First-principles data

(101)-oriented alpha-cristobalite SiO2 with 4.9 Q3 Si-OH surface sites per nm², band of the bend of OH bonded to Si (mixed with the bend of OH bonded to B; one mode per cell) at the reacting site after the step B-O-H* + Hf(NMe2)4 → B-O-Hf(NMe2)3* + HNMe2 (earlier: BCl3 binds at O-H and loses Cl as HCl, then H2O replaces the grafted group's Cl with OH, releasing HCl (twice)), slab model with a cell area of 1.6 nm²
functional: r2SCAN+rVV10
remark: not checked against measurements; the product may have lower forms
out-of-plane IR intensity per cell: 62 km/mol